1. the aqueous oxidation of the Si-C bond of Si(OSiH3)3-CH3 (a cluster model of a low-k organosilicate) by H2O2 with F⁻, 3 further explicit waters, etchant at 1 mol/L, its parts already together, multistep oxidation: ωB97M-V/C-PCM//B3LYP-D4 (remark: this method missed its lab check; the change with temperature is unreliable) log10 of the reaction rate per bond in 1/s from the Eyring equation at 80 °C with the preassociated etchant complex at 1 M -12.6